RPBE//r²SCAN+rVV10 gives the etch step (*O)3SiCl + HCl(g) → (*O)2SiCl2 + *OH (HCl breaking the Si-O back bond) on (101)-oriented SiO2 in the alpha-cristobalite phase with 4.9 surface Cl atoms per nm² (simulation box with 1.63 nm² in-plane area) (remark: not checked against measurements) a reactant adsorption energy (negative if bound) of 0.22 eV, a reaction energy ΔEr (product relative to isolated reactants) of 1.37 eV and a reaction energy at the most favourable site found (product relative to separated reactants) of 0.73 eV.